Computed values

Q: What does DFT (r2SCAN) give for the silver interstitial (Ag_i) in alpha-Ge?
A: The distance from the Ag atom to its nearest neighbour, Ge (charge +1) is 2.58 Å.